Calculated properties

A C-on-As substitution adjacent to a Si-on-As substitution in zinc-blende GaAs (#216) was studied in HSE06 hybrid DFT (remark: shallow levels aren't counted), where its only stable charge state equals -2 e.